- CsRbCaMgSb2 (space group Pmm2), 1 + 1 superlattice: DFT-r2SCAN ΔEf -0.86 eV/atom
- Ba6S5 (space group C2/m): DFT-PBEsol ΔEf -1.92 eV/atom